DFT results

## antifluorite magnesium germanide (111) surface in Fm-3m, film 3.7 angstroms in thickness
r2SCAN results
ionization potential: 3.59 eV

## Ag2Cu3Al2 (001) surface in C2/m, film 6.9 angstroms in thickness
PBEsol results
remark: doubtful
work function: 4.27 eV

## Zr2NiZn3, thin film exposing the (10-10) face, film thickness ~9 Å, plane indexed on the ordered lattice, Ag replacing the outermost Zn atoms
PBEsol results
calculated band gap: 0.00 eV

## TiNbAl6 (010) surface in C2/m, film 5.7 angstroms in thickness
r2SCAN results
density of states within about 0.2 eV of the Fermi level: 0.690 states/eV per atom

## VTe4 in P4/nbm, two-dimensional structure, 2L
PBEsol+DMFT results
largest lasting moment of a d shell in the paramagnet: 1.585 μB
largest instantaneous moment of a d shell: 2.273 μB

## CoPtNi2Al4 in I4/mmm, neutral Pt on the Ni site (Pt(Ni)), pure-element reservoirs, 32-atom supercell
r2SCAN results
defect formation energy: -0.73 eV

## Ba3CaRh2O9 in P-3m1
HSEsol results
density of states within about 0.4 eV of the Fermi level: 0.162 states/eV per atom
spin polarisation near the Fermi level: -100 %
largest spin moment on one atom: 1.014 μB

## La2Ni3Si2 in C2/m
PBEsol results
density of states within about 0.2 eV of the Fermi level: 0.706 states/eV per atom
shear modulus (Hill average): 36.49 GPa
Young's modulus (Hill average): 98.25 GPa
Poisson's ratio (Hill average): 0.346
longitudinal speed of sound in a polycrystal: 4.712 km/s
transverse speed of sound in a polycrystal: 2.285 km/s

## PdCu (10-10) surface in R-3m, film 9.3 angstroms in thickness
PBEsol results
surface energy: 1.92 J/m²

## RaCrS2 (001) surface in P4/nmm, film 9.1 angstroms in thickness
HSE06 results
remark: doubtful
electron affinity: 2.49 eV

## YPdGa2 in Cmcm, Ge substituting for Ga (Ge(Ga)), 1 in every 16 substituted
HSE06 results
substitution energy: -0.05 eV

## RhPt, thin film exposing the (10-11) face, film thickness ~9 Å, {533}-oriented with respect to the parent cubic axes
mBEEF results
calculated band gap: 0.00 eV

## hafnium disulphide (HfS2) in R-3m, two-dimensional structure, 4L
HSE06+D3 results
mean distance to the nearest neighbour: 2.533 Å
height between the outermost atoms: 21.30 Å
mean spacing of the layers: 6.145 Å

## Ba6IrPt in R-3, (11-20) surface, 7.6 Å film
optB88-vdW results
remark: doubtful: it includes the strain energy of another functional's geometry
surface energy: 0.53 J/m²

## Ag3Cu in P4/nmm, Au substituting for Cu, 25% Au
HSE06 results
density of states within about 0.4 eV of the Fermi level: 0.226 states/eV per atom

## ordered Ge0.4Si0.6 in I-4m2, Sn substituting for Si (Sn(Si)) (site 2 of 3), 1 in every 18 substituted
SCAN+rVV10 results
remark: doubtful: it includes the strain energy of another functional's geometry
substitution energy: 0.57 eV

## Mg2Sc4Sn3Si in Amm2
PET-OMat-S (machine-learned potential) results
transverse speed of sound in a polycrystal: 2.997 km/s
elastic Debye temperature: 351.9 K

## LaAlSi2 (11-20) surface in P-3m1, film 8.3 angstroms in thickness
HSE06 results
work function: 3.42 eV

## Co2Sb3 (10-11) surface in R-3c, film 10.5 angstroms in thickness
LDA results
calculated band gap: 0.00 eV

## Sr2Pt2InSn3 in Cm
PET-MAD-S 1.6 (machine-learned potential) results
lowest optical phonon at the zone centre (negative if imaginary): 57.97 cm⁻¹

## Sc4Au2CuGa in R-3m, (11-20) surface, 4.7 Å film
HSE06 results
density of states within about 0.2 eV of the Fermi level: 0.534 states/eV per atom

## chalcopyrite copper gallium disulfide, Sb substituting for Cu (Sb(Cu)), 1 in every 8 substituted
DD-RSH-CAM results
calculated widest gap near the Fermi level: 1.947 eV
calculated gap between filled and empty levels: 1.947 eV
experiment: undoped CuGaS2 (I-42d): band gap 2.4 eV

## TiTa2B4 in Immm, Nb substituting for Ta, 1 in 10
HSE06 results
density of states within about 0.4 eV of the Fermi level: 0.154 states/eV per atom

## Sr3Zn2Sn2 in Immm
PET-OMat-S (machine-learned potential) results
lowest optical phonon at the zone centre (negative if imaginary): 41.40 cm⁻¹